ZnMgSr (No. 129); DFT-PBEsol; elastic stiffness c33 41.15 GPa; elastic stiffness c44 20.75 GPa; VRH Poisson's ratio 0.279; longitudinal acoustic velocity (polycrystalline average) 3.803 km/s; v<sub>t</sub> (polycrystal) 2.106 km/s; elastic Debye temperature θ<sub>D</sub> 232.2 K